First-principles data

formula & symmetry & system & theory & remark & result \\
\hline
SrPtAl$_{2}$ (10$\bar{1}$0) surface & R$\bar{3}$m, no. 166 & 9.9 Å thick film & r2SCAN & - & density of states within about 0.2 eV of the Fermi level 0.516 states/eV per atom \\
Hf$_{3}$NbAl$_{2}$ (10$\bar{1}$0) surface & P$\bar{3}$m1, no. 164 & 8.3 Å thick film & HSE06 & - & density of states within about 0.2 eV of the Fermi level 0.684 states/eV per atom \\
Ag$_{3}$ZnIn$_{8}$ & - & slab cut parallel to the (111) plane, ca. 11 Å thick, outermost indium exchanged for tin & PBEsol & - & density of states within about 0.2 eV of the Fermi level 0.477 states/eV per atom \\
half-Heusler YbPdBi (110) surface & - & 11.7 Å thick film & v2-sregTM & doubtful & density of states within about 0.2 eV of the Fermi level 0.689 states/eV per atom \\
Ca$_{3}$PdGa$_{3}$Ge$_{2}$ & P$\bar{6}$2m, no. 189 & - & HISS & - & density of states within about 0.2 eV of the Fermi level 0.250 states/eV per atom \\
Cu$_{2}$Sb$_{3}$ (10$\bar{1}$1) surface & R$\bar{3}$c, no. 167 & 14.0 Å thick film & SG4 & - & density of states within about 0.2 eV of the Fermi level 0.428 states/eV per atom \\
Fr$_{3}$Bi & - & slab cut parallel to the (110) plane, ca. 10 Å thick, outermost francium exchanged for cesium & r2SCAN & - & density of states within about 0.2 eV of the Fermi level 0.481 states/eV per atom \\
NbMoCo$_{4}$ (10$\bar{1}$0) surface & P$\bar{3}$m1, no. 164 & 8.1 Å thick film & r2SCAN & - & density of states within about 0.2 eV of the Fermi level 1.107 states/eV per atom; spin polarisation near the Fermi level -31.61 % \\